{"formula": "CdPO3", "sg": "R3", "case": "+1.2% uniaxial strain along [0001]", "xc": "PBEsol", "remark": "doubtful", "electron band mass [m0]": 1.58}